First-principles data

Q: What does TPSS give for MgHfN₂ in #141?
A: The theoretical largest Eg near the Fermi energy is 0.818 eV and the theoretical gap between the highest occupied and lowest unoccupied levels is 0.818 eV.

Q: What does PET-OMat-S (machine-learned potential) give for Hf substituting for Ta in TaVRh6 in P4/mmm (1 in 4)?
A: The ΔE_sub is -0.64 eV.